First-principles data

Compound; Space group; Method; Cell volume per atom [Å³/atom]
triclinic CsCdFe2Cl8; P-1, #2; r²SCAN+U+rVV10; 26.8